Simulation summary

Crystal, System, Theory, Remark, Result
decomposition of surface-bound CHCCHC to surface-bound CCHCC and hydrogen adatom on Ir(211), -, harmonic transition-state theory on optB88-vdW//rev-vdW-DF2, the same calculation in rev-vdW-DF2 missed its lab check on barriers, "decadic logarithm of the forward rate coefficient in s⁻¹ at 200 °C 2.6; decadic logarithm of the forward rate coefficient in s⁻¹ at 300 °C 4.5; decadic logarithm of the forward rate coefficient in s⁻¹ at 400 °C 5.8; lg(k_rev/s⁻¹) at 300 °C, site-normalised, unit coverages 4.9"
splitting of chemisorbed CH3CCH into adsorbed CH3CC and a hydrogen adatom on Si-terminated MoSi2(112) with the tetragonal structure, -, harmonic transition-state theory on rev-vdW-DF2, this method missed its lab check on barriers, decadic logarithm of the forward rate coefficient in s⁻¹ at 200 °C 4.6; decadic logarithm of the forward rate coefficient in s⁻¹ at 300 °C 6.1; decadic logarithm of the forward rate coefficient in s⁻¹ at 400 °C 7.2; log₁₀ of the surface reaction probability per collision from the gas phase at 300 °C 0.0
the reaction SiI2OCH(CH2N(CH3)2)(CH3)* → SiIOCH(CH2N(CH3)2)(CH3)* + I* on Ni-terminated δ-Ni2Si(100) (axes b < a < c), -, harmonic transition-state theory on r²SCAN+rVV10//rev-vdW-DF2, the same calculation in rev-vdW-DF2 missed its lab check on barriers, "decadic logarithm of the forward rate coefficient in s⁻¹ at 200 °C 10.4; decadic logarithm of the forward rate coefficient in s⁻¹ at 300 °C 10.8; decadic logarithm of the forward rate coefficient in s⁻¹ at 400 °C 11.0; lg(k_rev/s⁻¹) at 300 °C, site-normalised, unit coverages 6.5"
removal of the CH3NC(CH2)NCH3 ligand from adsorbed Ru(CH3NC(CH2)NCH3) on Ru(10-11) to form Ru* + CH3NC(CH2)NCH3*, -, harmonic transition-state theory on rev-vdW-DF2, this method missed its lab check on barriers, "decadic logarithm of the forward rate coefficient in s⁻¹ at 200 °C 5.3; decadic logarithm of the forward rate coefficient in s⁻¹ at 300 °C 6.7; decadic logarithm of the forward rate coefficient in s⁻¹ at 400 °C 7.6; lg(k_rev/s⁻¹) at 300 °C, site-normalised, unit coverages 5.1"
"loss of one H atom from adsorbed CHNH2 to the surface, forming CHNH* and H*, on Si-terminated Mo3Si(110)", -, harmonic transition-state theory on optB88-vdW//rev-vdW-DF2, the same calculation in rev-vdW-DF2 missed its lab check on barriers, "decadic logarithm of the forward rate coefficient in s⁻¹ at 200 °C 2.7; decadic logarithm of the forward rate coefficient in s⁻¹ at 300 °C 4.6; decadic logarithm of the forward rate coefficient in s⁻¹ at 400 °C 6.0; lg(k_rev/s⁻¹) at 300 °C, site-normalised, unit coverages 6.9"
NH3* + Cl* → NH2* + HCl* on Mo(321), -, harmonic transition-state theory on optB88-vdW//rev-vdW-DF2, "the same calculation in rev-vdW-DF2 missed its lab check on barriers; the barrier may be too low, as DFT didn't follow the whole path", "log10 of the forward rate constant in s⁻¹ at 200 °C, per site at unit coverages -10.0; log10 of the forward rate constant in s⁻¹ at 300 °C, per site at unit coverages -6.0; log10 of the forward rate constant in s⁻¹ at 400 °C, per site at unit coverages -3.2; lg(k_rev/s⁻¹) at 300 °C, site-normalised, unit coverages 6.2"
formation of Al(CH3)2* and N(CH3)2* from Al(N(CH3)2)(CH3)2* on the Al3Ta(110) surface terminated by aluminum, -, harmonic transition-state theory on RPBE//rev-vdW-DF2, -, "decadic logarithm of the forward rate coefficient in s⁻¹ at 200 °C 5.6; decadic logarithm of the forward rate coefficient in s⁻¹ at 300 °C 7.0; decadic logarithm of the forward rate coefficient in s⁻¹ at 400 °C 8.0; lg(k_rev/s⁻¹) at 300 °C, site-normalised, unit coverages 7.0; log₁₀ of the surface reaction probability per collision from the gas phase at 300 °C -7.3"
reaction Al(iPr-amd)I* → AlI* + iPr-amd* on Al/Ni-terminated NiAl(110), "iPr-amd: N,N'-diisopropylacetamidinate", harmonic transition-state theory on RPBE//rev-vdW-DF2, "a bond is so stretched that an adsorbate may be little more than its pieces; the saddle has no imaginary mode on a rigid slab; the barrier may be far too high, as the path may not begin at the reactant's lowest pose; DFT didn't follow the whole path", decadic logarithm of the forward rate coefficient in s⁻¹ at 200 °C -5.1; decadic logarithm of the forward rate coefficient in s⁻¹ at 300 °C -2.2; decadic logarithm of the forward rate coefficient in s⁻¹ at 400 °C -0.2
decomposition of adsorbed SiCl2N(C(CH3)(NCH3))(CH3) to adsorbed Me-amd and SiCl2 on Si-terminated MnP-type RhSi(011) (lattice parameters b < a < c), "Me-amd: N,N'-dimethylacetamidinate", harmonic transition-state theory on optB88-vdW//rev-vdW-DF2, the same calculation in rev-vdW-DF2 missed its lab check on barriers, "decadic logarithm of the forward rate coefficient in s⁻¹ at 200 °C 6.6; decadic logarithm of the forward rate coefficient in s⁻¹ at 300 °C 7.7; decadic logarithm of the forward rate coefficient in s⁻¹ at 400 °C 8.4; lg(k_rev/s⁻¹) at 300 °C, site-normalised, unit coverages 6.4"
the reaction Ti(N(CH3)2)3(NH2)(Cp)* → Ti(N(CH3)2)3Cp(NH)* + H* on N/Ti-terminated TiN(100), -, harmonic transition-state theory on RPBE//rev-vdW-DF2, -, "decadic logarithm of the forward rate coefficient in s⁻¹ at 200 °C 0.8; decadic logarithm of the forward rate coefficient in s⁻¹ at 300 °C 2.8; decadic logarithm of the forward rate coefficient in s⁻¹ at 400 °C 4.3; lg(k_rev/s⁻¹) at 300 °C, site-normalised, unit coverages 6.4"
N(CH3)2 loss from AlH2(N(CH3)2)* to give AlH2* + N(CH3)2* on Al3Ti(110) (Al-terminated), -, harmonic transition-state theory on optB88-vdW//rev-vdW-DF2, the same calculation in rev-vdW-DF2 missed its lab check on barriers, "decadic logarithm of the forward rate coefficient in s⁻¹ at 200 °C 4.2; decadic logarithm of the forward rate coefficient in s⁻¹ at 300 °C 5.8; decadic logarithm of the forward rate coefficient in s⁻¹ at 400 °C 6.9; lg(k_rev/s⁻¹) at 300 °C, site-normalised, unit coverages 8.1; log₁₀ of the surface reaction probability per collision from the gas phase at 300 °C 0.0"
elementary step cyclo[CH2CH2CH2CH2CH2CH2CH2CH2]* → cyclo[CH2CH2CH2CH2CH2CH2CH2CH]* + H* on the Rh(211) surface, -, harmonic transition-state theory on RPBE//rev-vdW-DF2, "the reactant is unbound in this method, so this means little", decadic logarithm of the forward rate coefficient in s⁻¹ at 200 °C 8.5; decadic logarithm of the forward rate coefficient in s⁻¹ at 300 °C 9.3; decadic logarithm of the forward rate coefficient in s⁻¹ at 400 °C 9.9
the reaction SiCl2* → SiCl* + Cl* on Si-terminated CoSi2(111), -, harmonic transition-state theory on rev-vdW-DF2, this method missed its lab check on barriers, "decadic logarithm of the forward rate coefficient in s⁻¹ at 200 °C 5.3; decadic logarithm of the forward rate coefficient in s⁻¹ at 300 °C 6.7; decadic logarithm of the forward rate coefficient in s⁻¹ at 400 °C 7.6; lg(k_rev/s⁻¹) at 300 °C, site-normalised, unit coverages 7.2; log₁₀ of the surface reaction probability per collision from the gas phase at 300 °C 0.0"
decomposition of surface-bound NHN to surface-bound NH and nitrogen adatom on W(110), -, harmonic transition-state theory on RPBE//rev-vdW-DF2, -, "decadic logarithm of the forward rate coefficient in s⁻¹ at 200 °C 11.7; decadic logarithm of the forward rate coefficient in s⁻¹ at 300 °C 12.0; decadic logarithm of the forward rate coefficient in s⁻¹ at 400 °C 12.2; lg(k_rev/s⁻¹) at 300 °C, site-normalised, unit coverages -8.5"
the reaction Al(C2H5)Cl* → AlCl* + C2H5* on Al/Co-terminated CoAl(110), -, harmonic transition-state theory on r²SCAN+rVV10//rev-vdW-DF2, the same calculation in rev-vdW-DF2 missed its lab check on barriers; the slab's lower magnetic state isn't used, "decadic logarithm of the forward rate coefficient in s⁻¹ at 200 °C 8.3; decadic logarithm of the forward rate coefficient in s⁻¹ at 300 °C 8.8; decadic logarithm of the forward rate coefficient in s⁻¹ at 400 °C 9.2; lg(k_rev/s⁻¹) at 300 °C, site-normalised, unit coverages 6.7"
the reaction Mo(NH)Cl* + H* → Mo(NH)* + HCl* on Mo/N-terminated β-Mo2N(001), -, harmonic transition-state theory on rev-vdW-DF2, "this method missed its lab check on barriers; the program warned about an electronic state; probably too high; only an estimate, as no saddle converged", "log10 of the forward rate constant in s⁻¹ at 200 °C, per site at unit coverages -18.4; log10 of the forward rate constant in s⁻¹ at 300 °C, per site at unit coverages -12.6; log10 of the forward rate constant in s⁻¹ at 400 °C, per site at unit coverages -8.6; lg(k_rev/s⁻¹) at 300 °C, site-normalised, unit coverages 11.1"